hexagonal Sr2NiCuAs2 (space group P-6m2) by HSE -> density of states within about 0.2 eV of the Fermi level 0.199 states/eV per atom, shear modulus (Hill average) 37.03 GPa, Young's modulus (Hill average) 93.63 GPa, elastic constant C11 132.6 GPa, elastic constant C12 63.41 GPa, elastic constant C13 29.66 GPa
trigonal TaWV2C4 (space group P3m1) by SOGGA -> density of states within about 0.2 eV of the Fermi level 0.793 states/eV per atom
Ca3MgO (space group Pm-3m), on the lattice of Ba3MgO by LDA+SOC -> density of states within about 0.2 eV of the Fermi level 0.622 states/eV per atom
orthorhombic W2Ru3Ag3 (space group Amm2), fixed W2Ru3Ir3 cell by DFT-LDA -> density of states within about 0.2 eV of the Fermi level 0.610 states/eV per atom
Ca2ScC3 (space group Immm) by HSE12 -> density of states within about 0.2 eV of the Fermi level 0.209 states/eV per atom
Hf2Ga (space group I4/mcm) by r2SCAN+rVV10+SOC -> density of states within about 0.2 eV of the Fermi level 0.865 states/eV per atom
orthorhombic VPt5 (space group Cmmm) by r²SCAN -> density of states within about 0.2 eV of the Fermi level 1.053 states/eV per atom, spin polarisation near the Fermi level 28.40 %, largest spin moment on one atom 1.478 μB
trigonal CoAuCu (space group P3m1), +3% biaxial strain in (11-20), no Poisson relaxation by HISS -> density of states within about 0.2 eV of the Fermi level 0.246 states/eV per atom, spin polarisation near the Fermi level -8.77 %, largest spin moment on one atom 2.005 μB, energy relative to the unstrained cell 19.12 meV/atom, mean in-plane stress, positive in tension 7.259 GPa
orthorhombic NiCuAl (space group Cmcm), +2.4% biaxial strain in (010), no Poisson relaxation by HSE -> density of states within about 0.2 eV of the Fermi level 0.221 states/eV per atom, energy relative to the unstrained cell 14.55 meV/atom, mean in-plane stress, positive in tension 7.754 GPa
Y4In2O (space group I4/mmm) by r²SCAN (remark: doubtful: the average over energy may be far from the value at the Fermi level itself, and can even change the other way) -> density of states within about 0.2 eV of the Fermi level 0.301 states/eV per atom
HfSnS3Te (space group P3m1) by optB86b-vdW -> density of states within about 0.2 eV of the Fermi level 0.267 states/eV per atom
Cu5Si (space group R32) by mBEEF -> density of states within about 0.2 eV of the Fermi level 0.267 states/eV per atom
rhombohedral NaIrF6 (space group R-3) by r2SCAN+rVV10 -> density of states within about 0.2 eV of the Fermi level 0.668 states/eV per atom, spin polarisation near the Fermi level -100 %, largest spin moment on one atom 1.047 μB
Ti3Zr3Au2 (space group R32), on the lattice of Ti3Nb3Au2 by rev-vdW-DF2 -> density of states within about 0.2 eV of the Fermi level 0.910 states/eV per atom
tetragonal MoNiSi2 (space group P4/nmm) by HSE -> density of states within about 0.2 eV of the Fermi level 0.110 states/eV per atom
tetragonal InGaAsSb (space group P4mm) by LDA (VWN) -> density of states within about 0.2 eV of the Fermi level 0.373 states/eV per atom, mean Fermi velocity 8.003 10⁵ m/s